DFT results

DFT-r2SCAN predicts that Rb2AgF5 (F222) has a crystallographic density Dx of 4.02 g/cm³ and a cohesive energy of 3.22 eV per atom.